compound; system; theory; remark; result
gaseous CuH(hfac); name: (hexafluoroacetylacetonato)hydridocopper; ωB97M-V without VV10//ωB97X-D3(BJ); not checked against measurements; mean electronic polarisability at zero frequency 15.3 Å³
H-covered 4H-SiC(11-20); neutral P atom on Si's site, slab model with a 1.07 nm² lateral cell; r2SCAN+rVV10; -; "Bader charge of the P atom (in the top atomic layer) 2.55 e; Bader charge of the P atom (in the second atomic layer) 2.49 e; Bader charge of the P atom (in the third atomic layer) 2.52 e; Bader charge of the P atom (in the fourth atomic layer) 2.52 e; Bader charge of the P atom (in the fifth atomic layer) 2.49 e; Bader charge of the P atom (in the top atomic layer, without that site's H) 1.38 e"